PBEsol on HSE06 geometries run on 4H-SiC (P63mc), Cl on C's site next to vanadium (V, which isn't a vacancy) on Si's site, 4H polytype, charge +2, spin 1, on the quasi-cubic site of C and the quasi-cubic site of Si, about C3v symmetry, nucleus: Si with 4 C at 1.84 to 1.91 Å, 3.17 Å from the atom with the most spin, mean of 6 alike (remark: the isotropic part lacks core polarization) finished: isotropic hyperfine constant a(²⁹Si) = -5.49 MHz, ²⁹Si dipolar hyperfine coupling T (A∥ = a_iso + 2T) = -0.45 MHz